DFT results

1. (11-20)-oriented hexagonal gallium sesquisulfide surface (space group P6_1): r2SCAN surface energy 0.56 J/m²
2. C4H (space group P-3m1): r2SCAN+rVV10 modulus of rigidity (G) 121 GPa, Young modulus 285 GPa
3. CsNdTeSe (space group R3m): r2SCAN modulus of rigidity (G) 18 GPa, Young modulus 46 GPa
4. Be12GeSi8B3C9N3 (space group P63cm): r2SCAN ΔE_f -0.24 eV per atom
5. Cr2GeN (space group Cmcm): r2SCAN net magnetic moment μ 0.00 μB per atom
6. B2 ruthenium aluminide: a learned potential, on slabs that it relaxed and DFT didn't weighted surface energy ⟨γ⟩ from the Wulff construction (slabs optimised with an ML potential, not with DFT) 2.83 J/m², percentage area of the dominant form in the equilibrium habit, from slabs optimised with a machine-learned interatomic potential and not DFT 63 %, equilibrium crystal shape (ECS) flatness (slabs relaxed by ML potential, not DFT) 1, Wulff shape elongation (MLIP-relaxed slabs, no DFT relaxation) 1, equilibrium morphology sphericity (slabs optimised by ML potential, not by DFT) 0.96
7. Ni3Co2O6 (space group C2/m): r2SCAN+U bulk modulus B_0 180 GPa
8. Rh3CuGa6 (space group P3m1), (11-20) surface: r2SCAN WF 4.75 eV
9. In3AlO6 (space group R3): HSE06 computed energy gap 3.39 eV
10. Ga8Si48Te7 (space group R3m): r2SCAN+D4 computed energy gap 0.14 eV
11. Sc12AlSe16 (space group I-43m), face: (1 0 0): r2SCAN, with faces that a learned potential relaxed and DFT didn't E_form of a 5 nm particle from MLFF-relaxed slabs not re-relaxed in DFT -1.733 eV per atom
12. zb-manganese arsenide: r2SCAN ΔE_f -0.17 eV per atom; vs experiment: MnAs (kaneite, P63/mmc): formation enthalpy -57.3 kJ/mol (single crystal, 298.15 K)